Simulation summary

Au3PSSe3 (Cm, No. 8) was studied in r2SCAN meta-GGA (remark: doubtful), where its hole effective mass (harmonic mean over directions) equals 0.562 m_0.

Kr (P63/mmc) was studied in rVV10, where its hole effective mass (harmonic mean over directions) equals 1.773 m_0.

Within HLE16, Mg3Zn4Se7 (R3m) is found to have a hole effective mass (harmonic mean over directions) of 0.924 m_0.

Within rSCAN, Rb4BeAsP (R3m, No. 160) is found to have a hole effective mass (harmonic mean over directions) of 1.926 m_0.

Within DFT (PBEsol), pyrochlore Lu2Pt2O7 (-2.4% (111) biaxial strain) is found to have a hole effective mass (harmonic mean over directions) of 1.344 m_0, a median photon energy hν for optical transitions of 5.601 eV, an elastic strain energy of 17.30 meV/atom and an average of the two in-plane principal stresses (tension taken as positive) of -9.886 GPa.

Within TASK, CH2ClI (Pna21, No. 33) is found to have a hole effective mass (harmonic mean over directions) of 3.101 m_0.

SiN2 (Pa-3) (+2.4% uniaxial strain along [001], other dimensions held) was studied in r2SCAN+rVV10 (remark: doubtful), where its hole effective mass (harmonic mean over directions) equals 0.697 m_0.

Mg2ZrGeO6 (R3) was studied in TPSS (remark: doubtful), where its hole effective mass (harmonic mean over directions) equals 2.650 m_0.

C18H24N2O4 (P-1, No. 2) (P = 1 GPa) was studied in PBEsol+D3(BJ) (remark: doubtful), where its hole effective mass (harmonic mean over directions) equals 1.621 m_0.

Within DFT-LDA, PbGeTeO6 (P-6c2, No. 188) is found to have a hole effective mass (harmonic mean over directions) of 0.715 m_0.

Within DFT-LDA, Tl2LiAlH6 (Fm-3m) is found to have a hole effective mass (harmonic mean over directions) of 0.362 m_0, an isotropic shear modulus μ (Hill approximation) of 20.39 GPa, an aggregate Young's modulus Y (VRH) of 52.87 GPa, an elastic tensor component C11 of 61.12 GPa and an elastic tensor component C12 of 34.32 GPa.

Within DFT (PBEsol), Ba2SiO2S2 (P21/m, No. 11) is found to have a hole effective mass (harmonic mean over directions) of 1.203 m_0.

LaHfSbO6 (P312, No. 149) was studied in MS1 (remark: doubtful), where its hole effective mass (harmonic mean over directions) equals 3.258 m_0.

Within MS-B86bl, POF (P21, No. 4) (remark: doubtful) is found to have a hole effective mass (harmonic mean over directions) of 1.175 m_0.

MoCl6 (P-31m, No. 162) (P = 0.5 GPa) was studied in rev-vdW-DF2 (remark: doubtful), where its hole effective mass (harmonic mean over directions) equals 0.686 m_0.

Within EV93, Pb2MgSe3 (Immm, No. 71) (+3% (001) biaxial strain) is found to have a hole effective mass (harmonic mean over directions) of 0.247 m_0.